Simulation summary

With TM, we obtain for the (110) surface of CoFe (Pm-3m) (9.9 Å film) a WF of 5.0 eV.

With MS-PBEl, we obtain for the (100) facet of tetragonal Ag<sub>2</sub>CdSiTe<sub>4</sub> (I-42m, #121) (12.5 Å thick) an ionization potential of 5.5 eV.

Calculations on the K<sub>Sr</sub> defect in tetragonal strontium iridium nickel oxide Sr<sub>2</sub>IrNiO<sub>6</sub> (I4/m, #87) (1 out of 8) with DFT-r2SCAN (remark: doubtful) yield a total magnetic moment per cell of 19 μ_B.

With PET-OMat-S (machine-learned potential), we obtain for the Y<sub>La</sub> defect in tetragonal LaTiPO (P4/nmm, #129) (1 out of 8) a substitutional energy of 0.1 eV.

Calculations on the Sb<sub>Te</sub> defect in hexagonal InGaSTe (P-6m2, #187) (1 out of 8) with HSE06+D3(BJ) yield a calculated E<sub>LUMO</sub> − E<sub>HOMO</sub> of 0.000 eV.

Calculations on the (10-10) facet of hexagonal Hf-Ga-Bi compound Hf<sub>6</sub>GaBi<sub>2</sub> (P-62m, #189) (6.6 Å thick) with SevenNet-l3i5 (machine-learned potential) yield a surface energy γ of 0.8 J m-2.

Calculations on a neutral In-on-Mg antisite in SrMg2In9 (P4/mmm) (24-atom cell) with r²SCAN+D3(BJ)-ATM+SOC yield a density of states within about 0.4 eV of the Fermi energy of 0.407 states/eV per atom.

With r²SCAN+rVV10, we obtain for rhombohedral nickel indium tantalum oxide Ni<sub>2</sub>InTaO<sub>6</sub> (R3, #146) a max. atomic spin moment m<sub>s</sub> of 1.643 μ_B.

With DFT-PBEsol, we obtain for the neutral B<sub>i</sub> defect in monoclinic Au-Ag compound Au<sub>2</sub>Ag<sub>3</sub> (C2/m, #12) (calculated in a cell of 30 atoms) a density of states within about 0.4 eV of the Fermi energy of 0.280 states/eV per atom.

With DFT-r2SCAN, we obtain for the (100) facet of orthorhombic La-Ag-In compound La<sub>6</sub>AgIn<sub>5</sub> (Cmmm, #65) (8.2 Å thick) a surface energy γ of 0.8 J m-2.

Calculations on trigonal scandium ruthenium phosphide Sc<sub>6</sub>RuP<sub>2</sub> (P31m, #157) with PBEsol+DMFT yield a largest local d moment surviving at long times in the paramagnet of 0.000 μ_B and an instantaneous d-shell moment (maximum over sites) of 1.478 μ_B.

With PET-MAD-S 1.6 (machine-learned potential), we obtain for MgZn4S4Te (R3m) a formation energy from the elements of -1.0 eV/atom.